Calculated properties

1. Bi4Se3S3 in Pmc21: r2SCAN+rVV10 shifted to the HSE06 gap refractive index n along [100] at λ = 589 nm 5.08, n (E ∥ b, λ = 589 nm) 5.06, refractive index at 589 nm for light polarized along c 4.49
2. TlYHgF6 in #149: r2SCAN shifted to the HSE06 gap n(E ⊥ c) at 589 nm 1.63, refractive index at 589 nm for light polarized along c 1.60